With r²SCAN+rVV10, we obtain for one CO2 molecule in densified SiO2 glass (closest guest–host pair C···O at 2.39 Å, in one cell's bottleneck, bounded by a ring of 8 Si plus 8 O and centred 1.85 Å from the nearest atom of the glass without the guest) (remark: not checked against measurements; the glass is a bond-switching model) a barrier to permeation (highest point of the easiest path through the glass, relative to the free gas) of 2.02 eV, a barrier to diffusion (highest point of the easiest path through the glass, relative to the lowest site) of 2.13 eV and a zero-point correction to the barrier to permeation of 0.06 eV.
Calculations on one Cl2 molecule in Si32P4O74 supercell representing PSG with Si/P = 8 (at the migration bottleneck of one glass model, centred 1.71 Å from the nearest atom before gas insertion, tightest contact 2.73 Å from guest Cl to host O) with r²SCAN on r²SCAN+rVV10 geometries (remark: not checked against measurements; the glass is a bond-switching model; the gas only turns or shifts at the saddle) yield a barrier to permeation (highest point of the easiest path through the glass, relative to the free gas) of 2.19 eV and a barrier to diffusion (highest point of the easiest path through the glass, relative to the lowest site) of 2.36 eV.
With r²SCAN+rVV10, we obtain for one triplet O2 molecule in borophosphosilicate glass with a 3:2:14 molar ratio of boron to phosphorus to silicon (model composition Si28B6P4O75) (at one cell's bottleneck, in a ring of 5 Si, 1 B, 1 P and 7 O atoms, centred 1.99 Å from the nearest atom of the undisturbed glass, closest contact O to O 2.50 Å) (remark: not checked against measurements; the glass is a bond-switching model; the search can miss sites where the gas takes an electron or reacts) a barrier to permeation (highest point of the easiest path through the glass, relative to the free gas) of 0.46 eV, a barrier to diffusion (highest point of the easiest path through the glass, relative to the lowest site) of 0.71 eV and a zero-point correction to the barrier to permeation of 0.05 eV.
Calculations on one NH3 molecule in organosilicate glass (SiCOH) with 25% of the bridging O atoms replaced by CH2 (Si32C16O48H32 supercell) (at the limiting aperture of a single model cell, centered 0.84 Å from the closest atom of the undeformed glass, with a nearest contact of 1.97 Å from diffusant H to network H) with r²SCAN+rVV10 (remark: not checked against measurements; the glass is a bond-switching model; what the saddle joins is unconfirmed; a lower path may be missing; the top is approximate, as no saddle converged) yield a barrier to permeation (highest point of the easiest path through the glass, relative to the free gas) of 0.73 eV, a barrier to diffusion (highest point of the easiest path through the glass, relative to the lowest site) of 1.25 eV and a zero-point correction to the barrier to permeation of 0.09 eV.
With r²SCAN on r²SCAN+rVV10 geometries, we obtain for one N2 molecule in ZrO2 (amorphous) (closest guest–host pair N···O at 2.21 Å, in one cell's bottleneck, bounded by a ring of 5 Zr plus 5 O and centred 1.2 Å from the nearest atom of the glass without the guest) (remark: not checked against measurements; a learned potential made the glass; bonds of the glass change; for the intact gas, which may also react with the glass) a barrier to permeation (highest point of the easiest path through the glass, relative to the free gas) of 5.19 eV and a barrier to diffusion (highest point of the easiest path through the glass, relative to the lowest site) of 3.88 eV.
Calculations on one Xe atom in amorphous porous organosilicate (SiCOH) with a 2:3 molar ratio of methyl groups to silicon (Si27C18O45H54 structural model) (at the migration bottleneck of one glass model, centred 2.54 Å from the nearest atom before gas insertion, tightest contact 2.84 Å from guest Xe to host H) with r²SCAN on r²SCAN+rVV10 geometries (remark: not checked against measurements; the glass is a bond-switching model) yield a barrier to permeation (highest point of the easiest path through the glass, relative to the free gas) of 0.20 eV and a barrier to diffusion (highest point of the easiest path through the glass, relative to the lowest site) of 0.26 eV.
Calculations on one HCl molecule in hydrogenated amorphous silicon carbide (SiC:H) with 42% H (modelled as Si40C44H60) (at one cell's bottleneck, centred 1.55 Å from the nearest atom of the undisturbed glass, closest contact H to H 1.39 Å) with r²SCAN+rVV10 (remark: not checked against measurements; the glass is a bond-switching model; for the intact gas, which may also react with the glass) yield a barrier to permeation (highest point of the easiest path through the glass, relative to the free gas) of 1.37 eV, a barrier to diffusion (highest point of the easiest path through the glass, relative to the lowest site) of 1.50 eV and a zero-point correction to the barrier to permeation of 0.06 eV.
With r²SCAN on r²SCAN+rVV10 geometries, we obtain for one HF molecule in amorphous carbon-doped silicon oxide (SiCOH) with a methyl/Si molar ratio of one third (represented by Si30C10O55H30) (at the limiting constriction of one model cell, a ring with 10 Si and 10 O, centered 2.62 Å from the closest atom of the gas-free glass, tightest contact H–H at 2.14 Å) (remark: not checked against measurements; the glass is a bond-switching model) a barrier to permeation (highest point of the easiest path through the glass, relative to the free gas) of -0.12 eV and a barrier to diffusion (highest point of the easiest path through the glass, relative to the lowest site) of 0.32 eV.
With r²SCAN on r²SCAN+rVV10 geometries, we obtain for one H2O molecule in Si36N22C28H54 model of a-SiCN:H at 39 at% H (at the limiting aperture of a single model cell, centered 2.03 Å from the closest atom of the undeformed glass, with a nearest contact of 1.46 Å from diffusant H to network H) (remark: not checked against measurements; the glass is a bond-switching model; for the intact gas, which may also react with the glass) a barrier to permeation (highest point of the easiest path through the glass, relative to the free gas) of -0.02 eV and a barrier to diffusion (highest point of the easiest path through the glass, relative to the lowest site) of 0.39 eV.
Calculations on one NO molecule in amorphous carbon hydrogenated to 36 at.% H (model composition C96H54) with rev-vdW-DF2 on r²SCAN+rVV10 geometries (remark: not checked against measurements; the glass is a bond-switching model; the search can miss sites where the gas takes an electron or reacts; in some cells a lower path may be missing, or the barrier is only a lower bound for its path, or the gas reacts beyond the saddle) yield a barrier to permeation (highest point of the easiest path through the glass, relative to the free gas, median over 5 cells) of 1.27 eV and a barrier to diffusion (highest point of the easiest path through the glass, relative to the lowest site, median over 5 cells) of 1.38 eV.
With rev-vdW-DF2 on r²SCAN+rVV10 geometries, we obtain for one HF molecule in H-free a-SiO_xC_y with 9 at.% C (cell composition Si42C10O64) (closest guest–host pair H···O at 1.57 Å, in one cell's bottleneck, bounded by a ring of 9 Si plus 9 O and centred 2.42 Å from the nearest atom of the glass without the guest) (remark: not checked against measurements; the glass is a bond-switching model; for the intact gas, which may also react with the glass) a barrier to permeation (highest point of the easiest path through the glass, relative to the free gas) of -0.10 eV and a barrier to diffusion (highest point of the easiest path through the glass, relative to the lowest site) of 0.43 eV.
Calculations on one Xe atom in Si22C22O33H66 model of organosilicate glass (SiCOH) with a methyl-to-silicon ratio of 1 (at the migration bottleneck of one glass model, centred 1.77 Å from the nearest atom before gas insertion, tightest contact 2.82 Å from guest Xe to host H) with PBE0-D3(BJ) on r²SCAN+rVV10 geometries (remark: not checked against measurements; the glass is a bond-switching model) yield a barrier to permeation (highest point of the easiest path through the glass, relative to the free gas) of 0.20 eV and a barrier to diffusion (highest point of the easiest path through the glass, relative to the lowest site) of 0.44 eV.